| Compound | System | Functional | Remark | Result |
|---|---|---|---|---|
| a-Al2O3 (7.2 OH/nm²) | reaction MoCl5 → MoCl4* + Cl* at a full inhibitor layer of butyl(dimethylamino)dimethylsilane (bound by SiMe2(nBu)(NMe2) + H* → SiC6H15* + C2H7N; 2.7 per nm²), less one molecule per cell,, surface cell area 1.11 nm² | r2SCAN+rVV10 | an unconfirmed saddle; one patch of a glass that a learned potential made; the reference layer relaxed to a lower form; the slab has a lower form | reacting Mo-O distance at the transition state 2.11 Å; reacting Cl-Al distance at the transition state 2.52 Å; reacting Mo-Cl distance at the transition state 2.88 Å |
| a-Si3N4 with an areal density of 4.3 per nm² for NH2 and 4.3 per nm² for NH | reaction [CHO2]* + Mo(CO)6 → [CHO2]Mo(CO)5* + CO at a full inhibitor layer of HCOOH (bound by HCOOH + NH2* → CHO2* + NH3; 4.3 per nm²), surface cell area 1.16 nm² | r2SCAN+rVV10 | an unconfirmed saddle; one patch of a glass that a learned potential made; the slab has a lower form | reacting Mo-O distance at the transition state 2.72 Å; reacting Mo-C distance at the transition state 2.81 Å |
| a-SiO2 (4.1 OH/nm²) | reaction [C2F3O2]* + MoO2Cl2 → Cl* + [C2F3O2]MoO2Cl at a full inhibitor layer of CF3COOH (bound by CF3COOH + OH* → C2O2F3* + H2O; 3.4 per nm²), surface cell area 1.45 nm² | r2SCAN+rVV10 | one patch of a glass that a learned potential made; the slab has a lower form | reacting Mo-O distance at the transition state 2.11 Å; reacting Cl-Si distance at the transition state 2.32 Å; reacting Mo-Cl distance at the transition state 2.58 Å; reacting O-Si distance at the transition state 2.12 Å |
| bare TiN(100) | reaction [C2H3O2]* + Mo(cht)(CO)3 → [C2H3O2]Mo(cht)(CO)2* + CO (Mo(cht)(CO)3 = tricarbonyl(cycloheptatriene)molybdenum) at a full inhibitor layer of acetic acid (bound by AcOH → C2H3O2* + ½ H2; 5.6 per nm²), less one molecule per cell,, 1.78 nm² cell | r2SCAN+rVV10 | a spectator ligand has slipped on or left its metal; an unconfirmed saddle | reacting Mo-O distance at the transition state 2.24 Å; reacting Mo-C distance at the transition state 3.52 Å |